{"formula": "clean W(110) surface", "case": "band of the up-and-down vibration of H bonded to three W (mixed with the in-plane vibration of H bonded to three W; one mode per cell) at the reacting site after the step EtSH → SEt* + H* (EtSH dissociates at a bond to H), 1.1 nm² cell", "xc": "rev-vdW-DF2", "remark": "not checked against measurements; the product may have lower forms", "infrared intensity (per cell, field normal to the surface) [km/mol]": 0.0}
{"formula": "bare Ir(111)", "case": "band of the antisymmetric C-H stretch of CH3 bonded to N (the highest in wavenumber of 3 such; 2 modes per cell) at the reacting site after the step Ti(NMe2)4 → Ti(NMe2)3* + NMe2*, 1.0 nm² cell", "xc": "rev-vdW-DF2", "remark": "not checked against measurements; the product may have lower forms", "infrared intensity (per cell, field normal to the surface) [km/mol]": 0.2}
{"formula": "ZrO₂(-111) (monoclinic, clean surface)", "case": "band of the antisymmetric C-H stretch of CH3 bonded to N (the lower in wavenumber of 2 such; one mode per cell) at the reacting site after the step SiMe3(NMe2) → SiMe3* + NMe2*, 1.3 nm² cell", "xc": "r²SCAN+rVV10", "remark": "not checked against measurements; the product may have lower forms", "infrared intensity (per cell, field normal to the surface) [km/mol]": 13}
{"formula": "hydroxylated (101) face of α-cristobalite SiO₂ with 4.9 OH nm⁻² present as single silanols", "case": "band of the rock of CH3 bonded to Si (the 2nd highest in wavenumber of 4 such; one mode per cell) at the reacting site after the step O-H* + SiMe3Cl → O-SiMe2Cl* + CH4, 1.6 nm² cell", "xc": "DFT-PBEsol", "remark": "not checked against measurements; the product may have lower forms", "infrared intensity (per cell, field normal to the surface) [km/mol]": 1.5}
{"formula": "(10-10) face of beta-Si₃N₄ carrying 4.5 NH₂ sites and 4.5 NH sites per nm²", "case": "band of the antisymmetric N-H stretch of hydrogen-bonded NH2 bonded to Si (one mode per cell) at the reacting site after the step N-H* + SiMe3(NMe2) → N-SiMe3* + HNMe2, 1.3 nm² cell", "xc": "rev-vdW-DF2", "remark": "not checked against measurements; the product may have lower forms", "infrared intensity (per cell, field normal to the surface) [km/mol]": 7.8}
{"formula": "clean Mo(110) surface", "case": "band of the C-H stretch of CH3 bonded to C (the lower in wavenumber of 2 such; 2 modes per cell) at the reacting site after the step SiH3(NiPr2) → SiH3* + NiPr2*, 1.1 nm² cell", "xc": "r²SCAN+rVV10", "remark": "not checked against measurements; the product may have lower forms", "infrared intensity (per cell, field normal to the surface) [km/mol]": 5.8}
{"formula": "clean Ru(0001) surface", "case": "band of the symmetric C-H stretch of CH3 bonded to Si (one mode per cell) at the reacting site before the step SiMe3* → SiMe2* + Me* (earlier: SiMe3(NMe2) dissociates at its bond to NMe2), 1.0 nm² cell", "xc": "rev-vdW-DF2", "remark": "not checked against measurements", "infrared intensity (per cell, field normal to the surface) [km/mol]": 13}
{"formula": "a-InGaZnO₄ terminated by OH at an areal density of 6.9 nm⁻²", "case": "band of the bend of OH bonded to Ga (mixed with the bend of OH bonded to two Zn; the higher in wavenumber of 2 such; one mode per cell) at the reacting site before the step O-H* + O-AlMe2* → (O)2AlMe* + CH4 (earlier: AlMe3 monomer binds at O-H and loses Me as CH4), 1.2 nm² cell", "xc": "DFT-PBEsol", "remark": "not checked against measurements; one small patch, and a learned potential made the glass", "infrared intensity (per cell, field normal to the surface) [km/mol]": 1.8}
{"formula": "Si(100)-(2×1):H with one H bonded to each Si of every dimer", "case": "band of the Si-H stretch of SiH bonded to three Si (5 modes per cell) at the reacting site before the step Si-H* + Ir(acac)3 → Si-Ir(acac)2* + Hacac, 1.2 nm² cell", "xc": "DFT-PBEsol", "remark": "not checked against measurements", "infrared intensity (per cell, field normal to the surface) [km/mol]": 68}
{"formula": "a-HfO₂ terminated by OH at an areal density of 6.7 nm⁻²", "case": "band of the bend of OH bonded to two Hf (the 3rd highest in wavenumber of 6 such; 3 modes per cell), 1.2 nm² cell", "xc": "r²SCAN+rVV10", "remark": "not checked against measurements; one small patch, and a learned potential made the glass", "infrared intensity (per cell, field normal to the surface) [km/mol]": 24}
{"formula": "clean Rh(111) surface", "case": "band of the C-H stretch of CH3 bonded to two Rh (the higher in wavenumber of 2 such; one mode per cell) at the reacting site after the step AlMe3 → AlMe2* + Me*, 1.0 nm² cell", "xc": "DFT-PBEsol", "remark": "not checked against measurements; the product may have lower forms", "infrared intensity (per cell, field normal to the surface) [km/mol]": 5.7}
{"formula": "Ge(100)-(2×1) with coadsorbed OH and H (one pair per dimer, all OH along one edge of the dimer row)", "case": "band of the rock of CH3 bonded to C (mixed with the rock of CH3 bonded to N; C-C stretch of CH3 bonded to C; the higher in wavenumber of 2 such; 4 modes per cell) at the reacting site after the step O-H* + Hf(NEtMe)4 → O-Hf(NEtMe)3* + HNEtMe, 1.3 nm² cell", "xc": "r²SCAN+rVV10", "remark": "not checked against measurements; the product may have lower forms", "infrared intensity (per cell, field normal to the surface) [km/mol]": 13}
{"formula": "hydroxylated hexagonal La2O3(0001), with 10.0 OH per nm²", "case": "band of the O-H stretch of weakly hydrogen-bonded OH bonded to three La (one mode per cell) at the reacting site after the step O-H* + SiMe3(NMe2) → O-SiMe3* + HNMe2, 1.2 nm² cell", "xc": "r²SCAN+rVV10", "remark": "not checked against measurements; one of several forms of this termination; the product may have lower forms", "infrared intensity (per cell, field normal to the surface) [km/mol]": 29}
{"formula": "hydroxylated alpha-Al₂O₃ (0001) carrying 15.3 × 10¹⁴ bridging OH/cm²", "case": "band of the antisymmetric C-H stretch of CH3 bonded to Si (6 modes per cell) at the reacting site before the step O-SiMe3* + ZnEt2 → O-ZnEt* + SiMe3Et (earlier: SiMe3(NMe2) binds at O-H and loses NMe2 as HNMe2), 1.4 nm² cell", "xc": "DFT-PBEsol", "remark": "not checked against measurements; rough, from few k-points", "infrared intensity (per cell, summed over both in-plane directions) [km/mol]": 54}